Within r2SCAN, Sc3O4 in P2/c is found to have a density ρ of 3.89 g/cm³, an energy above the convex hull of competing phases of 139 meV/atom, an E_coh of 6.88 eV atom⁻¹ and a density of states at the Fermi level of 0.32 per eV per atom.

GdSc3O6 in Ia-3 was studied in r2SCAN, where its density ρ equals 5.03 g/cm³, its energy above the convex hull of competing phases equals 53 meV/atom and its E_coh equals 7.09 eV atom⁻¹.